Within r2SCAN+rVV10, YP(100) deposited on TiGa₃(001), lattice match 2 is found to have a work of separation per unit area of 1.58 J/m2, a minimum distance across the interface d_min of 2.38 angstrom and a work function of YP minus that of TiGa₃ of -0.295 eV.
Fm-3m PrH2(111) on Pm-3m MgAu(111) was studied in r2SCAN+rVV10, where its work of separation per unit area equals 1.58 J/m2, its minimum distance across the interface d_min equals 2.14 angstrom and its work function of PrH₂ minus that of MgAu equals -1.55 eV.